Formula; System; Method; Remark; E(+2/+1) − E_V, with E_V of amorphous ZrO2 [eV]
vacant O site near the boundary between non-crystalline ZrO2 and non-crystalline Al2O3; 1.9 Å into the amorphous Al2O3 from interface 1, at a site bonded to 3 Al; TASK; "one site in one model; one charge is only metastable; includes a wider rearrangement of the stack; not converged with the cell's size; a lower structure may be missing; the same calculation in HSE06 missed its lab check"; 4.74